Al4Ni3Rh in P4/mmm, tetragonal, manganese incorporated on the nickel sublattice (Mn_Ni) (site 1 of 2), 1/12 substitution | optB88-vdW | DOS near EF (about ±0.4 eV) 0.477 states/eV per atom